DFT-PBEsol gives threefold-coordinated F in 2 nm HfO2 on 1.205 nm SiO2 with a +0.4 V dipole an equivalent oxide thickness of 1.66 nm.